First-principles data

Task: estimate the BEEF-vdW result for orthorhombic Ga₃Hf (Fmmm).
Answer: reflectivity at 589 nm 63.48 %, n(589 nm) 5.260, extinction coefficient at 589 nm 4.292, n(193 nm) 0.856 and extinction coefficient at 193 nm 2.723

Task: estimate the SCAN+rVV10 result for MgSc2Sn2 (P4/mbm).
Answer: reflectivity at 589 nm 51.66 %, n(589 nm) 2.833, extinction coefficient at 589 nm 2.958, n(193 nm) 0.951 and extinction coefficient at 193 nm 2.436

Task: estimate the DFT (PBEsol) result for CsCl-type ruthenium aluminide (remark: doubtful).
Answer: reflectivity at 589 nm 29.44 %, n(589 nm) 1.525 and extinction coefficient at 589 nm 1.507

Task: estimate the DFT (PBEsol) result for tetragonal Au₃GaSr (P4/nmm).
Answer: reflectivity at 589 nm 66.80 %, n(589 nm) 1.826, extinction coefficient at 589 nm 3.743 and extinction coefficient at 193 nm 1.468